Computed values

r2SCAN+U run on monoclinic CuMnO2 (C2/m), O 1s core electrons finished: BE relative to the VBM = 529.67 eV
r2SCAN+rVV10 run on monoclinic AgCdAlTe3 (Cm) finished: dω_max/dP = 7.9 cm-1/GPa, mode gamma of the highest-energy phonon = 1.11, lowest Grüneisen parameter among modes from 50 cm-1 upward = -1.5, volumetric elastic modulus = 47 GPa
r²SCAN run on β-V2N finished: average volume per atom = 10 Å3/atom
r2SCAN+U+rVV10 run on monoclinic Mn5CrO12 (C2/m) finished: root-mean-square displacement of Mn along one axis at 298 K = 0.068 Å, root-mean-square displacement of Cr along one axis at 298 K = 0.078 Å, root-mean-square displacement of O along one axis at 298 K = 0.077 Å
r2SCAN+U run on hexagonal Mg2Co3O8 (P6_3mc), 600 K finished: median speed of the phonons responsible for heat conduction along the easiest heat-flow direction = 3.6 km/s, median phonon lifetime (heat-carrying modes, κ_max direction) = 5.9 ps
r²SCAN run on K2PdF4 (C2/m) finished: root-mean-square displacement of K along one axis at 0 K = 0.061 Å, root-mean-square displacement of Pd along one axis at 0 K = 0.042 Å, root-mean-square displacement of F along one axis at 0 K = 0.070 Å
r²SCAN run on Ba3Al2N4 (Pnna) (remark: without LO-TO splitting) finished: ω_max(Γ) = 694 cm⁻¹
r2SCAN + spin-orbit coupling run on orthorhombic MgNb2O6 (Pbcn), holes finished: Seebeck coefficient (1e+18 cm⁻³ doping, 600 K) = 817 μV/K, Seebeck coefficient (1e+19 cm⁻³ doping, 600 K) = 619 μV/K, Seebeck coefficient (1e+20 cm⁻³ doping, 600 K) = 421 μV/K, Seebeck coefficient (1e+21 cm⁻³ doping, 600 K) = 226 μV/K